Simulation summary

crystal	space group	system	method	energy difference ΔE with respect to the unstrained lattice [meV/atom]	average in-plane stress (tensile positive) [GPa]
tetragonal KHg4Bi3 intermetallic	#123	biaxial ε∥ = -1.5%, (001) plane	PBEsol	2.234	-0.698